WMo₂C₃ (space group P6̄m2), external pressure of 3 GPa by DFT (PBEsol) -> ΔV/V_0 -0.766 %
MnSe (space group R-3m), at 6 GPa by DFT (PBE) -> ΔV/V_0 -7.422 %
ScB₅N₆ (space group R32), external pressure of 1.5 GPa by PBE+D3(BJ) -> ΔV/V_0 -3.682 %
CoPtNi₄Cu₂ (space group P3m1), external pressure of 2.5 GPa by DFT (PBEsol) -> ΔV/V_0 -1.133 %
SnMgS₂ (space group P4mm), external pressure of 2 GPa by rev-vdW-DF2 -> ΔV/V_0 -7.563 %
Pb₅C₃Ge₂ (space group P3m1), external pressure of 3 GPa by rev-vdW-DF2 -> ΔV/V_0 -5.068 %
Si₂GeO₆ (space group C222), external pressure of 7.5 GPa by DFT (PBEsol) -> ΔV/V_0 -6.006 %
Mg₂CdFeO₄ (space group P4/mmm), external pressure of 10 GPa by DFT (PBEsol) -> ΔV/V_0 -7.451 %
Fe₆Co₆PtNi (space group P4mm), external pressure of 4 GPa by DFT (PBE) -> ΔV/V_0 -1.972 %
CsBiF4 (space group R-3m), at 3 GPa by r2SCAN meta-GGA -> ΔV/V_0 -5.138 %
WSbI (space group P-6m2), at 4.5 GPa by rev-vdW-DF2 -> ΔV/V_0 -6.715 %
Li₂Br₃ (space group R3̄c), external pressure of 8 GPa by DFT (PBEsol) -> ΔV/V_0 -18.67 %
LaPdCu₄ (space group R3m), external pressure of 6 GPa by DFT (PBEsol) -> ΔV/V_0 -4.622 %
Nb₃V₂N₅ (space group R3̄m), external pressure of 4 GPa by DFT (PBEsol) -> ΔV/V_0 -1.177 %
HfZr₂NbO₈ (space group P4̄m2), external pressure of 12 GPa by DFT (PBEsol) -> ΔV/V_0 -5.083 %
Fe₇Co₄Ni₃ (space group P4/mmm), external pressure of 8 GPa by DFT (PBEsol) -> ΔV/V_0 -3.439 %
ordered SrZr₀.₅Ti₀.₅O₃ (space group P4mm), external pressure of 6 GPa by DFT (PBEsol) -> ΔV/V_0 -3.665 %
Pb₂Si₃C₃Sn₂ (space group R3m), external pressure of 4 GPa by DFT-LDA -> ΔV/V_0 -4.814 %
ZnSn₃O₄ (space group P4mm), external pressure of 0.5 GPa by rev-vdW-DF2 -> ΔV/V_0 -2.285 %
Y₂Al₅BN₈ (space group P3m1), external pressure of 3 GPa by DFT (PBE) -> ΔV/V_0 -1.818 %
MgZnAsCl (space group P3m1), external pressure of 1.5 GPa by r2SCAN meta-GGA -> ΔV/V_0 -11.79 %
ordered W₀.₇₅Mo₀.₂₅O₃ (space group I4mm), external pressure of 12 GPa by DFT (PBEsol) -> ΔV/V_0 -5.701 %
AgIn₂ (space group R3m), external pressure of 1 GPa by DFT (PBE) -> ΔV/V_0 -2.234 %
PbSi₇C₄Ge₄ (space group P3m1), external pressure of 2.5 GPa by DFT (PBEsol) -> ΔV/V_0 -2.562 %
MgGeO₃ ilmenite, external pressure of 1.5 GPa by DFT (PBEsol) -> ΔV/V_0 -0.832 %
PbCdSSe (space group P-6m2), at 6 GPa by PBE+D3(BJ) -> ΔV/V_0 -14.96 %
ordered BaZr₀.₅Ti₀.₅O₃ (space group P4/mmm), external pressure of 4 GPa by DFT (PBEsol) -> ΔV/V_0 -2.219 %
HfZr3N4 (space group P-3m1), at 8 GPa by DFT (PBEsol) -> ΔV/V_0 -2.762 %
GeHfCSn (space group R3m), external pressure of 2 GPa by DFT (PBEsol) -> ΔV/V_0 -2.083 %
AgCu₂Sn (space group R3m), external pressure of 4 GPa by r2SCAN meta-GGA -> ΔV/V_0 -3.314 %
WMoS2Se2 (space group P3m1), at 1.5 GPa by PBE+D3(BJ) -> ΔV/V_0 -2.579 %
BaPbTi2O6 (space group P4/mmm), at 5 GPa by DFT (PBEsol) -> ΔV/V_0 -2.521 %